DFT results

r²SCAN+rVV10 gives Cs2Ce2Se5 (Cmce, orthorhombic) a nearest neighbours (Ce–Se) of 2.85 Å and a nearest neighbours (Cs–Se) of 3.57 Å. r2SCAN predicts that Mn3NiRh12 (P4/mmm, tetragonal) has a nearest neighbours (Ni–Rh) of 2.64 Å, a nearest neighbours (Rh–Rh) of 2.64 Å and a nearest neighbours (Mn–Rh) of 2.67 Å. r2SCAN predicts that Zr2CuAuGa2 (P3m1, trigonal) has a nearest neighbours (Cu–Ga) of 2.50 Å, a nearest neighbours (Au–Ga) of 2.53 Å, a nearest neighbours (Zr–Cu) of 2.82 Å and a nearest neighbours (Zr–Ga) of 2.86 Å. r2SCAN gives Rh4CuZnGa2 (P4/mmm) a nearest neighbours (Rh–Cu) of 2.58 Å, a nearest neighbours (Rh–Ga) of 2.58 Å and a nearest neighbours (Rh–Zn) of 2.58 Å. r2SCAN predicts that KIn4S5Cl (P21/m) has a nearest neighbours (In–S) of 2.52 Å, a nearest neighbours (In–Cl) of 2.81 Å and a nearest neighbours (K–Cl) of 3.17 Å. r2SCAN gives Cu3Au2Al2 (C2/m, monoclinic) a nearest neighbours (Cu–Al) of 2.56 Å, a nearest neighbours (Cu–Cu) of 2.56 Å and a nearest neighbours (Au–Al) of 2.62 Å. r2SCAN gives Pt2AuZn2 (P4/mbm, tetragonal) a nearest neighbours (Pt–Zn) of 2.54 Å and a nearest neighbours (Au–Au) of 2.84 Å. r2SCAN gives Ca3LaIn4 (P4/mmm, tetragonal) a nearest neighbours (Ca–In) of 3.31 Å and a nearest neighbours (La–In) of 3.44 Å.